Simulation summary

Crystal & Space group & Case & Functional & Remark & Orbital magnetoresistance with the field perpendicular to the current (three-axis average, field × mean free path = 100 T nm) [%] & Orbital magnetoresistance with the field perpendicular to the current (three-axis average, field × mean free path = 1000 T nm) [%] & Orbital Δρ$_∥$/ρ$_0$ averaged over three axes at Bℓ = 100 T·nm [%] & Orbital Δρ$_∥$/ρ$_0$ averaged over three axes at Bℓ = 1000 T·nm [%] \\
\hline
orthorhombic Ge8 Ni5 Sc9 & Immm & relaxed using the r2SCAN functional, a the shortest axis and c the longest & r2SCAN + Boltzmann transport with a constant mean free path & not checked against measurements & 2.4 & 65 & 1.1 & 22 \\
NiAs-type RhBi & P63/mmc & r2SCAN structure & PBEsol + Boltzmann transport with a constant mean free path & not checked against measurements; the lattice has imaginary phonons at 295 K in one or more functionals & 1.1 & 27 & 0.90 & 14 \\
L12 TiPt3 & Pm-3m & r2SCAN structure & PBEsol + Boltzmann transport with a constant mean free path & not checked against measurements & 2.5 & 75 & 0.38 & 6.1 \\
LaNiPO & P4/nmm & r2SCAN structure & LAK + Boltzmann transport with a constant mean free path & not checked against measurements & 0.33 & 26 & 0.14 & 8.0 \\
monoclinic Al8 Mo3 & C2/m & r2SCAN-optimized geometry with lattice parameters b < a < c & PBEsol + Boltzmann transport with a constant mean free path & not checked against measurements; its Fermi surface is small, so slight doping could change this greatly; it has a gap, or nearly one, in some functional, so may be no metal & 3.8 & 170 & 0.64 & 5.8 \\
tetragonal Ca5 Cd1 Cu2 & I4/mcm & DFT-r2SCAN optimised crystal structure & HSE06 + Boltzmann transport with a constant mean free path & not checked against measurements & 6.6 & 130 & 3.7 & 54 \\
HfSb & Cmcm & r2SCAN structure, axes a < b < c & LAK + Boltzmann transport with a constant mean free path & not checked against measurements & 1.2 & 36 & 0.37 & 9.0 \\
hexagonal Au2 Ba1 & P6/mmm & DFT-r2SCAN optimised crystal structure & HSE06 + Boltzmann transport with a constant mean free path & not checked against measurements & 1.2 & 42 & 0.79 & 12 \\
hexagonal Ag1 Si1 Y1 & P-62m & DFT-r2SCAN optimised crystal structure & r2SCAN with spin–orbit coupling + Boltzmann transport with a constant mean free path & not checked against measurements & 3.1 & 110 & 0.88 & 16 \\
YMgPd & P-62m & r2SCAN structure & LAK + Boltzmann transport with a constant mean free path & not checked against measurements & 3.5 & 62 & 2.1 & 30 \\
orthorhombic Bi1 K2 Sn1 & Pbcm & r²SCAN geometry, c < a < b setting & HSE06 + Boltzmann transport with a constant mean free path & not checked against measurements; without dispersion, so weakly bound layers or chains may lie too far apart; this method found a gap on its coarse mesh, which may be false & 4.4 & 100 & 1.2 & 5.8 \\
YCu2Ge2 & I4/mmm & r2SCAN structure & LAK + Boltzmann transport with a constant mean free path & not checked against measurements & 0.87 & 24 & 0.60 & 15 \\
Pd7Ga3 & C2/m & r2SCAN structure, axes b < c < a & r2SCAN + Boltzmann transport with a constant mean free path & not checked against measurements & 2.4 & 56 & 1.3 & 29 \\
orthorhombic Ge3 Ni1 Y1 & Cmmm & relaxed using the r2SCAN functional, a the shortest axis and b the longest & PBEsol + Boltzmann transport with a constant mean free path & not checked against measurements & 2.4 & 63 & 0.95 & 17 \\
LiCaSn & P-6m2 & r2SCAN structure & PBEsol + Boltzmann transport with a constant mean free path & not checked against measurements & 1.2 & 33 & 0.19 & 2.0 \\
cubic Ga1 Li2 Rh1 & F-43m & DFT-r2SCAN optimised crystal structure & r2SCAN with spin–orbit coupling + Boltzmann transport with a constant mean free path & not checked against measurements & 0.56 & 20 & 0.20 & 5.3 \\